Simulation summary

1. barium zirconium titanium oxide (Ba$_3$ZrTi$_2$O$_9$) in Cmmm, pressurized to 6 GPa: HSE06 hybrid DFT calculated direct band gap 3.695 eV